Computed values

We ran DFT-r2SCAN on the (010) surface of ThSn2 in Cmcm and found that its workfunction is 3.97 eV.

When RuTeSe in P213 is calculated with HSEsol, the net magnetization is 0.00 Bohr magnetons per atom.

We ran DFT-r2SCAN on Mg$_2$Zr in C2/m, no. 12 and found that its G is 27 GPa and its Young modulus is 70 GPa.

We ran DFT-r2SCAN on Ca$_2$Pt$_2$Al in C2/c, no. 15 and found that its formation enthalpy is -1.09 eV/atom.

We ran DFT-r2SCAN on FePd$_4$ in P4/mmm, no. 123 and found that its bulk modulus B$_0$ is 185 GPa.

We ran DFT-r2SCAN on Ca4Cu3Al in Cm and found that its formation enthalpy is -0.12 eV/atom.

We ran r2SCAN+rVV10 on the SmSb₃Se₆(102̄) surface in P2₁/m and found that its surface energy γ is 0.28 J m⁻².

When rock salt cesium fluoride is calculated with DFT-r2SCAN, the net magnetization is 0.00 Bohr magnetons per atom.